First-principles data

GGA-PBEsol predicts that RuNiGeSi (Pm) has an electronic density of states near the Fermi level (within about 0.2 eV) of 0.382 states/eV per atom.
GGA-PBEsol gives Ca1 Ni2 Pb1 Zr1 (Cmmm) (P = 2 GPa) (remark: doubtful: the k-mesh, or the interpolation on it, may be too coarse) an electronic density of states near the Fermi level (within about 0.2 eV) of 0.538 states/eV per atom.
LDA (VWN) gives ordered Ta$_{0.6}$Nb$_{0.4}$C (R$\bar{3}$m) (under uniaxial strain of +2% in the [11$\bar{2}$0] direction) an electronic density of states near the Fermi level (within about 0.2 eV) of 0.340 states/eV per atom.
DFT-LDA gives Be1 Bi2 Ge1 (R3m) an electronic density of states near the Fermi level (within about 0.2 eV) of 0.161 states/eV per atom and an average v$_F$ of 6.665 10⁵ m/s.
GGA-PBE gives Mo2Co (Fm-3m) (at 10 GPa) an electronic density of states near the Fermi level (within about 0.2 eV) of 1.275 states/eV per atom and an average v$_F$ of 3.365 10⁵ m/s.
GGA-PBEsol predicts that Hf1 N1 Ti1 (Cmmm) (under uniaxial strain of -1.5% in the [100] direction) has an electronic density of states near the Fermi level (within about 0.2 eV) of 0.457 states/eV per atom, a strain energy per atom of 3.525 meV atom⁻¹ and a uniaxial tensile stress (negative in compression) of -5.477 GPa.
r²SCAN gives Nb1 Te4 W1 (P$\bar{6}$m2) (biaxially strained by +2% in the (0001) plane) an electronic density of states near the Fermi level (within about 0.2 eV) of 0.515 states/eV per atom.
GGA-PBE predicts that Co1 Fe1 Pt1 (I4mm) (remark: doubtful) has an electronic density of states near the Fermi level (within about 0.2 eV) of 1.000 states/eV per atom.